1. MoSe2, sheet, +1% biaxial strain in its plane: RPBE lowest optical-branch frequency at the BZ center (negative for an imaginary mode) 151.8 cm^-1